Simulation summary

RbNbOBr4 (space group C2), K replacing Rb, sublattice concentration 1/4 | rVV10 | substitution energy: 0.1 eV
Sc7P3 (space group P63mc), neutral Sc vacancy (site 1 of 3), 40-atom cell | PBEsol | density of states within about 0.4 eV of the Fermi level: 1.025 states/eV per atom
MgHg2Zn5S8 (space group P3m1), neutral S vacancy (site 8 of 8), 48-atom cell, from the pure elements | PBEsol | formation energy: 3.7 eV
ordered In0.375Ga0.5Al0.125As (space group #38), neutral Al-on-In antisite defect (Al_In) (site 3 of 3), relative to the pure elements, supercell of 32 atoms | MACE-MPA-0 (machine-learned potential) | formation energy: -0.4 eV
mercury zinc sulfide HgZn2S3 (space group #44), (100) facet, 7.8 Å slab | r²SCAN | electron affinity: 4.1 eV
scandium cobalt arsenide Sc5Co2As (space group #69), Ge dopant on an As site (Ge_As), substituted fraction x = 1/4 | r²SCAN | substitution energy: 1.0 eV
intermetallic Fe2CoGa (space group #123), Ru dopant on a Co site (Ru_Co), substituted fraction x = 1/8 | PBEsol+DMFT | largest lasting moment of a d shell in the paramagnet: 1.922 μB | largest instantaneous moment of a d shell: 2.382 μB
intermetallic MgYAuAg, slab cut parallel to the (110) plane, approximately 7 Å thick, with Hg on the outermost Ag sites | LDA | work function: 3.1 eV
ordered GaP0.4Sb0.6 (space group #160) | r²SCAN | volume: 25 Å³/atom
cubic strontium ferrate(IV), Nb dopant on a Sr site (Nb_Sr), substituted fraction x = 1/8 | r²SCAN | density of states within about 0.4 eV of the Fermi level: 0.206 states/eV per atom | net spin moment of the cell: 34.74 μB | largest spin moment on one atom: 3.659 μB
magnesium cadmium zinc selenide MgCdZnSe3 (space group #186), (10-10) facet, 10.8 Å slab | r2SCAN+D3(BJ) | ionization potential: 5.9 eV
intermetallic Pd3In (space group #221) | HISS | density of states within about 0.4 eV of the Fermi level: 0.410 states/eV per atom
platinum telluride PtTe (space group #166), W dopant on a Pt site (W_Pt), substituted fraction x = 1/14 | optB88-vdW (remark: doubtful: it includes the strain energy of another functional's geometry) | substitution energy: 1.2 eV
LaPd6Bi (space group P4/mmm) | HSE06 | density of states within about 0.4 eV of the Fermi level: 0.291 states/eV per atom
FeSb2F8 (space group #12) | BEEF-vdW | largest spin moment on one atom: 3.675 μB
rhombohedral molybdenum diboride, Fe dopant on a Mo site (Fe_Mo), substituted fraction x = 1/8 | PBEsol | substitution energy: 1.4 eV
half-Heusler RuZrSb, (110) facet, 6.6 Å slab | r²SCAN | density of states within about 0.2 eV of the Fermi level: 1.035 states/eV per atom
intermetallic MgLaCuGa (space group #216), Cd dopant on a Mg site (Cd_Mg), substituted fraction x = 1/8 | r²SCAN | density of states within about 0.4 eV of the Fermi level: 0.404 states/eV per atom
HfAu2Zn, (110) film, about 9 Å thick | r²SCAN | density of states within about 0.2 eV of the Fermi level: 0.528 states/eV per atom
ordered RuGe0.5Si0.5 (space group #225) | PBEsol (remark: without LO-TO splitting) | highest zone-center phonon: 276 cm-1
TaIrSi (space group Pnma), neutral C interstitial, 24-atom cell | TASK | density of states within about 0.4 eV of the Fermi level: 0.273 states/eV per atom
CaYNi2As2 (space group P-3m1), Na substituting for Ca, 1 in 4 | LDA | density of states within about 0.4 eV of the Fermi level: 0.606 states/eV per atom
tantalum ruthenium silicide TaRuSi (space group #62), (010) facet, 7.7 Å slab | PET-MAD-S 1.6 (machine-learned potential) | surface energy: 3.0 J/m2
CdI2-type hafnium(IV) sulfide, Rh dopant on a Hf site (Rh_Hf), substituted fraction x = 1/9 | vdW-DF3-opt1 | substitution energy: 4.5 eV